HSE06 on r2SCAN geometries predicts that an In atom (bonded to 6 O at 2.11 to 2.41 Å) in In-Ga-O in the amorphous phase (In:Ga at. ratio 3:1) (melt-quench model no. 8, without defects) (remark: such values missed their lab check, which had only other elements; a learned potential made the glass) has a C_Q(¹¹⁵In) of -145 MHz.
DFT-r2SCAN predicts that an In atom (bonded to 5 O and 1 H; to 6 O without the defect; 2.14 Å from the defect) at an O vacancy holding one H (charge +1; as H on metal; the missing O was bonded to 4 In; nearest metals In at 2.0 Å, In at 2.3 Å, In at 2.4 Å, In at 2.5 Å and In at 3.3 Å) in In-Ga-O in the amorphous phase (In:Ga at. ratio 2:1) (remark: such values missed their lab check, which had only other elements; a learned potential made the glass; includes a lasting rearrangement of the glass) has a C_Q(¹¹⁵In) of -166 MHz and an EFG tensor asymmetry of 0.79.